Computed values

r2SCAN predicts that MoFeP in P-62m has a states at the Fermi level per eV per atom of its element (Mo 4d) of 1.10, a states at the Fermi level per eV per atom of its element (Fe 3d) of 0.91 and a states at the Fermi level per eV per atom of its element (P 3p) of 0.069.
r²SCAN+U predicts that NaMoH2F8 in Cccm has a net moment of 0.00 μB/atom.
r2SCAN predicts that Al3MnPd4 in No. 166 has an interband ε2 (3 eV) of 6.4 and an interband ε2 (5 eV) of 7.2.
r2SCAN predicts that Cr2Mo2V3 in No. 12 has a mean Bader charge (V) of 0.41 e, a mean Bader charge (Mo) of -0.41 e and a mean Bader charge (Cr) of -0.20 e.
r2SCAN predicts that FeMoTi2 in No. 51 has a net moment of 0.00 μB/atom.
r2SCAN predicts that Y3AuN in Cmcm has a shear modulus of 41.9 GPa, a Young's modulus of 109 GPa, a Poisson ratio of 0.30, a density of 7.38 g/cm³, a hydrostatic bulk modulus of 93.1 GPa and a universal anisotropy index of 0.25.
r²SCAN+rVV10 gives Br9Rb3Tl2 in No. 164 an electron density of states mass of 0.16 m_e, an effective density of conduction states at 300 K of 1.5e+18 per cm³, a distance to the next conduction band of 2.58 eV, a hole mass of 1.8 m_e, a hole density of states mass of 5.8 m_e and an effective density of valence states at 300 K of 3.5e+20 per cm³.
r²SCAN+rVV10 predicts that As2PSeSr6 in No. 14 has a states at the Fermi level per eV per atom of its element (Sr 4d) of 0.24, a states at the Fermi level per eV per atom of its element (As 4s) of 0.010, a states at the Fermi level per eV per atom of its element (As 4p) of 0.062, a states at the Fermi level per eV per atom of its element (P 3p) of 0.038 and a states at the Fermi level per eV per atom of its element (Se 4p) of 0.022.